First-principles data

We ran r²SCAN on LaIr2Ga2 (P4/nmm) and found that its number of 5d electrons per lanthanum atom in filled states is 2.0, its band center ε_5d − E_F of occupied La states is -3.02 eV, its number of 4f electrons per lanthanum atom in filled states is 0.2, its band center ε_4f − E_F of occupied La states is -2.03 eV, its number of 5d electrons per iridium atom in filled states is 8.1 and its band center ε_5d − E_F of occupied Ir states is -2.61 eV. We ran r²SCAN on Bi13La3O48Ti12 (P1) and found that its number of 6p electrons per bismuth atom in filled states is 1.3, its centroid of the occupied Bi 6p PDOS (E_VBM = 0) is -3.60 eV, its number of 3d electrons per titanium atom in filled states is 2.0, its centroid of the occupied Ti 3d PDOS (E_VBM = 0) is -3.16 eV, its number of 2p electrons per oxygen atom in filled states is 4.9 and its centroid of the occupied O 2p PDOS (E_VBM = 0) is -2.41 eV. We ran r²SCAN on Cd3GeO5 (P4/nmm) and found that its number of 4d electrons per cadmium atom in filled states is 9.9, its centroid of the occupied Cd 4d PDOS (E_VBM = 0) is -6.50 eV, its number of 4s electrons per germanium atom in filled states is 0.5, its centroid of the occupied Ge 4s PDOS (E_VBM = 0) is -7.34 eV, its number of 4p electrons per germanium atom in filled states is 1.0 and its centroid of the occupied Ge 4p PDOS (E_VBM = 0) is -4.35 eV. When KBi(CO3)2 (C2/c) is calculated with r²SCAN, the number of 3p electrons per potassium atom in filled states is 6.0, the centroid of the occupied K 3p PDOS (E_VBM = 0) is -11.26 eV, the number of 6s electrons per bismuth atom in filled states is 1.9, the centroid of the occupied Bi 6s PDOS (E_VBM = 0) is -8.06 eV, the number of 6p electrons per bismuth atom in filled states is 1.2 and the centroid of the occupied Bi 6p PDOS (E_VBM = 0) is -4.55 eV.